Calculated properties

[HSE] Ga7As4Sb3 (Cm, monoclinic), point defect V_{Ga}^{0} (site 3 of 7), relative to the pure elements, supercell of 28 atoms (remark: doubtful: it includes the strain energy of another functional's geometry): E_form = 3.4 eV
[GGA-PBEsol] MnFe6CoB4 (Cmm2), neutral C interstitial, 36-atom cell, from the pure elements: E_form = 2.8 eV
[MACE-MPA-0 (machine-learned potential)] GeSi3 (Pm, monoclinic), point defect V_{Si}^{0} (site 11 of 12), Ge-rich environment, 32 atoms per supercell: E_form = 2.8 eV
[MACE-MPA-0 (machine-learned potential)] ScPdCuSn (F-43m, cubic), point defect Pd_{Cu}^{0}, relative to the pure elements, supercell of 32 atoms: E_form = -1.1 eV
[r²SCAN] Ag3Al4 (R3, rhombohedral), point defect Al_{Ag}^{0}, Al-rich environment, 28 atoms per supercell: E_form = 0.1 eV
[r²SCAN] TiMoCo6 (Pmm2, orthorhombic), point defect Mo_{Ti}^{0}, relative to the pure elements, supercell of 32 atoms (remark: doubtful): E_form = 1.2 eV
[r2SCAN-L] CaAu4Al8Si (P4mm), neutral Au-on-Al antisite (site 1 of 4), 28-atom cell, from the pure elements (remark: doubtful: it includes the strain energy of another functional's geometry): E_form = -0.1 eV
[LDA] In2TeSe (R-3m, rhombohedral), point defect V_{In}^{0}, relative to the pure elements, supercell of 28 atoms (remark: doubtful: it includes the strain energy of another functional's geometry): E_form = 0.6 eV
[LDA] Ti6CoS2 (P31m, trigonal), point defect V_{Ti}^{0} (12-fold site), relative to the pure elements, supercell of 27 atoms (remark: doubtful: it includes the strain energy of another functional's geometry): E_form = 2.6 eV
[GGA-PBEsol] SrPt4ZnSb (P-1, triclinic), point defect V_{Pt}^{0} (4-fold site), relative to the pure elements, supercell of 42 atoms: E_form = 0.6 eV
[LDA] K3TiNb2O9 (P-3m1, trigonal), point defect O_{i}^{0}, relative to the pure elements, supercell of 30 atoms (remark: doubtful: it includes the strain energy of another functional's geometry): E_form = 0.3 eV
[r²SCAN] CdZn7S6Se2 (P1, triclinic), point defect V_{S}^{0} (site 1 of 6), relative to the pure elements, supercell of 32 atoms: E_form = 3.4 eV
[SG4] Hf3Zr2C5 (I4/mmm), neutral Hf vacancy (site 2 of 2), 50-atom cell, from the pure elements (remark: doubtful: it includes the strain energy of another functional's geometry): E_form = 9.9 eV
[r²SCAN] LiTaCoAl (F-43m), neutral Ta-on-Li antisite, 32-atom cell, from the pure elements: E_form = 2.5 eV
[r²SCAN] HfZrInAl (P4mm), neutral In-on-Al antisite, 32-atom cell, from the pure elements: E_form = 0.4 eV
[r²SCAN] TaFe2Al (P4/mmm, tetragonal), point defect Ta_{Al}^{0}, relative to the pure elements, supercell of 32 atoms: E_form = 1.2 eV